| crystal | system | theory | remark | result |
|---|---|---|---|---|
| amorphous HfO2 with 6.7 OH per 100 Å² of surface | reaction [C4H9S]* + ZrCp(NMe2)3 → NMe2* + [C4H9S]Zr(C5H5)(NMe2)2 (ZrCp(NMe2)3 = (cyclopentadienyl)tris(dimethylamido)zirconium) at a full inhibitor layer of butanethiol (bound by BuSH + OH* → C4H9S* + H2O; 3.3 per nm²), in-plane cell area 1.19 nm² | HSE06-D3(BJ)//r2SCAN+rVV10 | not checked against measurements; one patch of a glass that a learned potential made | reaction energy (from the separated reactants to the adsorbed products) -0.50 eV; reaction energy (from the separated reactants to the separated products) 0.35 eV |
| clean copper (111) surface | reaction [C8H20NSi]* + Ru(EtCp)2 → EtCp* + [C8H20NSi]Ru(EtCp)* (Ru(EtCp)2 = bis(ethylcyclopentadienyl)ruthenium) at a full inhibitor layer of butyl(dimethylamino)dimethylsilane (bound by SiMe2(nBu)(NMe2) → SiC8H20N* + ½ H2; 1.3 per nm²), surface cell area 1.48 nm², p = 10 Pa | transition-state theory on rev-vdW-DF2//r2SCAN+rVV10 | not checked against measurements; an unconfirmed saddle; the product can fall back, so it assumes a further step that takes 1 s; with estimated vibrations | log10 of the net rate per site in s⁻¹, ignoring competing reactions (150 °C) -34.1; log10 of the net rate per site in s⁻¹, ignoring competing reactions (250 °C) -30.1; log10 of the net rate per site in s⁻¹, ignoring competing reactions (350 °C) -27.3 |